First-principles data

PBEsol run on tetragonal ThPt12(110) [I4/mmm] finished: surface energy σ = 1.60 J/m²